Simulation summary

Compound & System & Functional & Remark & Thermodynamic energy threshold E_thr at 0 K [eV] \\
\hline
dissociative electron ionisation of an isolated NbO(OH)2 molecule into NbO(OH)⁺, neutral OH and 2 outgoing electrons & - & ωB97M-V//ωB97X-D3(BJ) & not checked against measurements & 12.63 \\
the gas-phase ion-pair formation e⁻ + C3F8 → i-C3F7⁺ + F⁻ + e⁻ & parent molecule: octafluoropropane & ωB97M-V//ωB97X-D3(BJ) & not checked against measurements & 11.58 \\
reaction ZrF2Cl(g) + e⁻ → ZrFCl⁺(g) + F(g) + 2e⁻ & - & r2SCAN-D4//ωB97X-D3(BJ) & not checked against measurements & 14.08 \\
MnCl + O⁻ channel of DEA to gaseous MnOCl & - & B2GP-PLYP-D3(BJ)//ωB97X-D3(BJ) & not checked against measurements & 2.40 \\
gas-phase EI fragmentation pathway AsFCl2 + e⁻ → AsCl2 + F⁺ + 2e⁻ & - & CCSD(T)//ωB97X-D3(BJ) & not checked against measurements & 21.88 \\
gas-phase dissociative ionization e⁻ + Si(allyl)Me3 → Si(allyl)Me2 + CH3⁺ + 2 e⁻ & - & B2GP-PLYP-D3(BJ)//ωB97X-D3(BJ) & not checked against measurements & 13.61 \\
reaction SeOF2(g) + e⁻ → SeF2⁺(g) + O(g) + 2e⁻ & - & ωB97M-V//ωB97X-D3(BJ) & not checked against measurements & 14.23 \\
fragmentation of gaseous Zr(NH2)2 into Zr(NH2) and NH2⁻ upon electron capture & - & r2SCAN-D4//ωB97X-D3(BJ) & not checked against measurements; a ground state's spin is unsure & 3.74 \\
CCl3 + H⁻ channel of DEA to gaseous CHCl3 & - & r2SCAN-D4//ωB97X-D3(BJ) & not checked against measurements & 3.00 \\
the gas-phase ion-pair formation e⁻ + ScCl3(CO) → ScCl3⁻ + CO⁺ + e⁻ & - & PBE0-D3(BJ)//ωB97X-D3(BJ) & not checked against measurements & 12.81 \\
the gas-phase dissociative ionization e⁻ + MoCp2(NH2)2 → MoCp2(NH2)⁺ + NH2 + 2 e⁻ & - & r2SCAN-D4//ωB97X-D3(BJ) & not checked against measurements & 7.19 \\
the gas-phase dissociative electron attachment e⁻ + HfFCl → HfF + Cl⁻ & - & B2GP-PLYP-D3(BJ)//ωB97X-D3(BJ) & not checked against measurements & 1.55 \\
gas-phase reaction e + SnHCl2 → SnHCl⁺ + Cl + 2e with rearrangement of the fragment ion & - & ωB97M-V//ωB97X-D3(BJ) & not checked against measurements & 10.94 \\
the gas-phase dissociative ionization e⁻ + GeMeF3 → GeMeF2⁺ + F + 2 e⁻ & - & r2SCAN-D4//ωB97X-D3(BJ) & not checked against measurements & 13.78 \\
CH2 + Cl⁻ channel of DEA to gaseous CH2Cl & - & CCSD(T)//ωB97X-D3(BJ) & not checked against measurements & 0.47 \\
the gas-phase dissociative electron attachment e⁻ + CuCl(py) → Cu(py) + Cl⁻ & py: pyridine & B2GP-PLYP-D3(BJ)//ωB97X-D3(BJ) & not checked against measurements & 1.55 \\
F⁻ formation from gaseous C5F12 by electron-induced ion-pair dissociation, leaving a rearranged CF3CFCF2CF2CF3⁺ fragment & parent molecule: perfluoropentane & r2SCAN-D4//ωB97X-D3(BJ) & not checked against measurements & 10.71 \\
electron-attachment-induced dissociation of gaseous ScF into F⁻ and a neutral scandium atom & - & B2GP-PLYP-D3(BJ)//ωB97X-D3(BJ) & not checked against measurements & 2.77 \\
the gas-phase ion-pair formation e⁻ + V(O)H → VO⁺ + H⁻ + e⁻ & - & r2SCAN-D4//ωB97X-D3(BJ) & not checked against measurements & 9.32 \\
gas-phase ion-pair formation e⁻ + MoCp2(OH) → MoCp2⁺ + OH⁻ + e⁻ & - & r2SCAN-D4//ωB97X-D3(BJ) & not checked against measurements & 7.41 \\
capture of a free electron by vapor-phase Ti(OH)4 with dissociation to Ti(OH)3⁻ + OH & - & r2SCAN-D4//ωB97X-D3(BJ) & not checked against measurements & 4.54 \\
fragmentation of gaseous Sn(SiH3)3 into Sn(SiH3)2 and SiH3⁻ upon electron capture & - & B2GP-PLYP-D3(BJ)//ωB97X-D3(BJ) & not checked against measurements & 0.74 \\
gas-phase dissociative ionization e⁻ + GaF3(SMe2) → GaF2(SMe2)⁺ + F + 2 e⁻ & - & B2GP-PLYP-D3(BJ)//ωB97X-D3(BJ) & not checked against measurements & 12.35 \\
ion-pair production in the gas phase (e + C2HF5 → CHF2⁺ + CF3⁻ + e) & parent molecule: pentafluoroethane & B2GP-PLYP-D3(BJ)//ωB97X-D3(BJ) & not checked against measurements & 10.99 \\
the gas-phase dissociative electron attachment e⁻ + InMe(SiH3) → InMe + SiH3⁻ & - & B2GP-PLYP-D3(BJ)//ωB97X-D3(BJ) & not checked against measurements & -0.18 \\
the gas-phase dissociative ionization e⁻ + BH3(OH2) → BH2(OH2)⁺ + H + 2 e⁻ & - & B2GP-PLYP-D3(BJ)//ωB97X-D3(BJ) & not checked against measurements & 9.85 \\
the gas-phase dissociative ionization e⁻ + Rh(C5Me5)(CO) → Rh(C5Me5)⁺ + CO + 2 e⁻ & - & PBE0-D3(BJ)//ωB97X-D3(BJ) & not checked against measurements; a ground state's spin is unsure & 7.71 \\
Pt(OH) + O⁻ channel of DEA to gaseous PtO(OH) & - & B2GP-PLYP-D3(BJ)//ωB97X-D3(BJ) & not checked against measurements; spin-contaminated & 2.89 \\
the gas-phase dissociative electron attachment e⁻ + MoMeCl4 → MoMeCl3 + Cl⁻ & - & ωB97M-V//ωB97X-D3(BJ) & not checked against measurements & -1.59 \\
gas-phase ion-pair formation e⁻ + nHexNH2 → CH3CH2CH2CH2CH2CH2⁺ (rearranged) + NH2⁻ + e⁻ & parent molecule: hexylamine & ωB97M-V//ωB97X-D3(BJ) & not checked against measurements & 9.72 \\
the gas-phase dissociative electron attachment e⁻ + Ta(OH) → Ta + OH⁻ & - & CCSD(T)//ωB97X-D3(BJ) & not checked against measurements; includes a large, rough spin-orbit shift; spin-contaminated; an atom's spin-orbit lowering may be too small & 3.01 \\
the gas-phase dissociative electron attachment e⁻ + GeCl2(OiPr) → GeCl2 + OiPr⁻ & - & PBE0-D3(BJ)//ωB97X-D3(BJ) & not checked against measurements & 0.11 \\